Formula, Symmetry, Method, Remark, E_form [eV atom⁻¹]
Sn3Se4, "C2/m, no. 12", optB86b-vdW, doubtful: it includes the strain energy of another functional's geometry, -0.38
HfZr2Ga2, "P4/mbm, no. 127", DFT (LDA), doubtful: it includes the strain energy of another functional's geometry, -0.55
Sc8SeS5, "Immm, no. 71", MACE-MPA-0 (machine-learned potential), -, -1.56
Ba2C2Cl, "C2/c, no. 15", hybrid DFT (HSE06), doubtful: it includes the strain energy of another functional's geometry, -0.85
SrRh2Zn, "R-3m, no. 166", DFT (PBEsol), -, -0.24
Zr3AlC, "Cmcm, no. 63", DFT (PBEsol), -, -0.64
MgBeSi2As2P2, "C2, no. 5", optB86b-vdW, doubtful: it includes the strain energy of another functional's geometry, -0.29
Bi3As5Te6, Pm, PBEsol+D3(BJ), doubtful: it includes the strain energy of another functional's geometry, 0.03
In5GaP4As2, Cm, hybrid DFT (HSE06), -, -0.35
Ba2CdAsP, Ima2, PET-OMat-S (machine-learned potential), -, -0.85
SnGeSe3, "P21/c, no. 14", DFT (LDA), doubtful: it includes the strain energy of another functional's geometry, -0.30
TiNb5Co8Ag2, P2/m, DFT (r2SCAN), doubtful, -0.04